Simulation summary

LaPt<sub>4</sub> (I4/mmm) / vdW-DF / volume: 20.5 A^3/atom
InBiSe2 (Cm) / DFT-HSE06 / volume: 30.3 A^3/atom
Ca2La2Pd2CuAg (Cm) / optB88-vdW / volume: 24.9 A^3/atom
Zr<sub>3</sub>PtN (Cmcm) / DFT-r2SCAN / volume: 17.1 A^3/atom
Fe<sub>2</sub>Co<sub>2</sub>Pd<sub>4</sub>AsP<sub>3</sub> (Fmm2) / DFT-PBEsol / volume: 12.6 A^3/atom
Sc<sub>2</sub>Se<sub>3</sub> (Pnma) / DFT-PBEsol / volume: 20.3 A^3/atom
Cd<sub>3</sub>Zn<sub>2</sub>SeTe<sub>4</sub> (R3m) / Stillinger-Weber (force field) / volume: 30.4 A^3/atom
TiNbPdZn (P4mm) / PET-OMAD-S (machine-learned potential) / volume: 15.4 A^3/atom
KSrBi (P4/nmm) / DFT-PBEsol / volume: 44.6 A^3/atom
Cu3NiTe3Se (R3m) / DFT-r2SCAN / volume: 23.0 A^3/atom
BaMg<sub>2</sub>Ag<sub>4</sub>Zn (R-3m) / PET-OMAD-S (machine-learned potential) / volume: 21.8 A^3/atom
V2NbGa2 (P4/mbm) / DFT-HSE06 / volume: 14.8 A^3/atom
MnCo<sub>2</sub>Zn (Fm-3m) / DFT (LDA) / volume: 10.6 A^3/atom
Ge<sub>3</sub>Si<sub>2</sub>C (I-4m2) / DFT-r2SCAN / volume: 18.0 A^3/atom
LuAgTe<sub>2</sub> (P-42<sub>1</sub>m) / DFT-HSE06 / volume: 28.9 A^3/atom
Co<sub>4</sub>ZnGa<sub>3</sub> (R-3m) / DFT-PBEsol / volume: 11.4 A^3/atom